DFT results

Co(CO)4 on the Co/Si-terminated (100) surface of CoSi at an initial CO coverage of 3.4 nm⁻², cell cross-section 1.17 nm^2; rev-vdW-DF2 (remark: it may split as it lands); d_max(C-O) within the adsorbate: 1.27 angstrom
Ru(acac) adsorbed on Al/Ru-terminated RuAl(110), acac: acetylacetonate; rev-vdW-DF2; d_max(C-O) within the adsorbate: 1.38 angstrom; Ru–O bond distance in the adsorbate: 2.02 angstrom